Computed values

AlMn2Si in P4/mmm, no. 123 | HSE (remark: doubtful: the cells may be in different spin or electronic states, so their differences needn't come from the stated change; without LO-TO splitting) | highest Γ-point phonon frequency 410 cm-1
ordered TlGaS1.5Te0.5 in P3m1, no. 156, at 1 GPa | HISS+SOC | calculated direct band gap 0.565 eV
CuRuRhTa in F-43m, no. 216 | OFR2 | density of states N(E) averaged over approximately EF ± 0.2 eV 1.093 states/eV per atom | ⟨vF⟩ 2.677 10⁵ m/s
BaAsSi in P-6m2 | r²SCAN | density of states N(E) averaged over approximately EF ± 0.2 eV 0.416 states/eV per atom | ⟨vF⟩ 7.053 10⁵ m/s | polarization-averaged intraband plasma energy 4.953 eV | intraband plasma frequency ωp (E ∥ ab) 5.695 eV | bare c-axis plasma frequency ωp,c 2.958 eV | mean ρ0 × λ over crystal directions 17.09 10⁻¹⁶ Ω m²
ordered Ca2NCl0.5I0.5 in P-6m2, no. 187, [11-20] axis strained uniaxially by -3% | r²SCAN (remark: without LO-TO splitting) | highest Γ-point phonon frequency 508 cm-1
SnSrP2O8 in C2/m, no. 12 | GGA-PBEsol | G_Hill 43.62 GPa | E_VRH 108.0 GPa | Poisson's ratio (Voigt–Reuss–Hill average) 0.239 | isotropic aggregate VP 5.554 km s⁻¹ | polycrystalline transverse sound velocity 3.254 km s⁻¹
Mg2C3 in C2/m, +3.6% uniaxial strain along [001], other dimensions held | GGA-PBEsol | lowest zone-centre optic mode frequency (negative when imaginary) 228.3 cm-1
ordered LiAl0.5Ga0.5I4 in C2, no. 5, [001] axis strained uniaxially by -1.5% | HSE | calculated band gap Eg 3.79 eV
CuScSi in P6_3/mmc, no. 194, (0001)-plane biaxial strain: -1.6% | PET-MAD-S 1.6 (machine-learned potential) | cell volume per atom 15.6 Å^3/atom
MoV4 in R-3m, no. 166, at 12 GPa | r²SCAN | lowest zone-centre optic mode frequency (negative when imaginary) 222.0 cm-1
ZnPd2Ba in R-3m, no. 166 | HSEsol | cell volume per atom 22.8 Å^3/atom
SnPbGe4 in Imm2, +2.25% shear strain between [010] and [100] | GGA-PBEsol (remark: without LO-TO splitting) | highest Γ-point phonon frequency 268 cm-1
PdTa3 in Cmmm, no. 65 | PET-OMAD-S (machine-learned potential) (remark: without LO-TO splitting) | highest Γ-point phonon frequency 187 cm-1
caesium hexafluoroosmate(V) in R-3, no. 148 | r²SCAN | calculated band gap Eg 2.14 eV
sodium auride in Cmcm, no. 63 | PET-OMAD-S (machine-learned potential) | cell volume per atom 19.8 Å^3/atom
SnCu2Ca in R-3m, no. 166, in the unit cell of CaPd2Sn | r2SCAN+rVV10 (remark: doubtful) | ⟨vF⟩ 8.342 10⁵ m/s
MgBa2H6 in Fm-3m, no. 225 | PBEsol+D3(BJ) | static dielectric constant 13.2
HfSiC2 in Pmn2_1, no. 31 | GGA-PBEsol | lowest zone-centre optic mode frequency (negative when imaginary) 124.5 cm-1
ZrTiPt2Si2 in P-4m2, -2.4% biaxial strain in the (100) plane | r2SCAN+D3(BJ) | calculated direct band gap 1.273 eV
PdSi2 in I4/mcm, no. 140 | HSEsol | density of states N(E) averaged over approximately EF ± 0.2 eV 0.286 states/eV per atom
Cd2SiS4 in I-42m, no. 121 | vdW-DF3-opt1 | calculated direct band gap 2.376 eV
ScFBrI in R3m, no. 160 | r2SCAN+D3(BJ) | lowest zone-centre optic mode frequency (negative when imaginary) 80.92 cm-1
CoFeS2 in P-4m2, no. 115 | r2SCAN+rVV10 | density 4.780 g/cm3 | nearest-neighbor distance averaged over all atoms 2.149 Å | unit-cell edge length a 3.529 Å | unit-cell edge length c 4.990 Å | average distance from the Fe site to its 4 nearest neighbors 2.149 Å
V2LaSi2C in P4/mmm, no. 123 | OFR2 | E_f -0.68 eV atom⁻¹